{"compound": "CuAg3", "space_group": "Pm-3m", "method": "DFT-PBEsol", "⟨vF⟩ [10⁵ m/s]": 9.632}
{"compound": "monoclinic Zn4HfGeO8", "space_group": "C2/m, monoclinic", "method": "SevenNet-l3i5+D3(BJ) (machine-learned potential)", "volume [Å³ per atom]": 11}
{"compound": "tetragonal Li8Cu", "space_group": "I4/mmm, tetragonal", "system": "(100) plane strained biaxially by +2%", "method": "DFT-HSE06", "calculated band gap [eV]": 0.0}
{"compound": "monoclinic C10H8BrN3O2", "space_group": "P21/m, monoclinic", "system": "(001) plane strained biaxially by +2%", "method": "EV93", "remark": "doubtful: the k-points may have missed a band edge, or a crossing of bands", "harmonic mean of the directional hole effective masses [m_0]": 6.615}
{"compound": "rhombohedral AgNi2Sn4", "space_group": "R-3m, rhombohedral", "method": "DFT (LDA)", "remark": "doubtful", "density of states N(E) averaged over approximately EF ± 0.2 eV [states/eV per atom]": 0.345}
{"compound": "tetragonal PdAuSb4", "space_group": "P4/mmm, tetragonal", "method": "DFT (LDA)", "volume [Å³ per atom]": 24}
{"compound": "tetragonal Y2Pt2In", "space_group": "P4/mbm, tetragonal", "method": "SevenNet-0 (machine-learned potential)", "volume [Å³ per atom]": 22}
{"compound": "tetragonal CaPdCuGa2", "space_group": "I-4m2, tetragonal", "system": "pressure: 10 GPa", "method": "DFT-r2SCAN", "lattice parameter a [angstrom]": 3.991, "unit-cell edge length c [angstrom]": 10.39, "crystal density [g/cm3]": 7.015, "nearest-neighbor distance averaged over all atoms [angstrom]": 2.554, "d_min(Pd–first shell) [angstrom]": 2.424, "largest Pd–ligand distance in the first coordination shell [angstrom]": 2.424}
{"compound": "tetragonal GeTiO3", "space_group": "P4mm, tetragonal", "system": "pressure: 16 GPa", "method": "HSEsol", "calculated band gap [eV]": 2.5}
{"compound": "trigonal Lu2AsTe", "space_group": "P-3m1, trigonal", "method": "PET-OMAD-S (machine-learned potential)", "speed of sound (shear waves, polycrystal) [km/s]": 1.690, "ΘD (elastic) [K]": 192.5}
{"compound": "orthorhombic CoPtNi2Si4", "space_group": "Amm2, orthorhombic", "system": "ordered, space group Amm2, 50% unlike pairs", "method": "DFT-HSE06", "remark": "doubtful: it includes the strain energy of another functional's geometry", "formation energy [eV atom⁻¹]": -0.3}
{"compound": "ScAuSn", "space_group": "P63/mmc", "method": "HSEsol", "remark": "doubtful: it includes the strain energy of another functional's geometry", "energy relative to the P-62m phase [meV/atom]": 66.47}